Within HISS, the yttrium nickel mercury germanide YNiHgGe2 (space group I-4m2, #119) is found to have a calculated band gap of 0.0 eV.
GeBiTe2Se (space group C2, #5) (-1% biaxial strain in the (001) plane) was studied in r²SCAN+D3(BJ) (remark: without LO-TO splitting), where its highest Γ-point phonon frequency equals 300 cm⁻¹.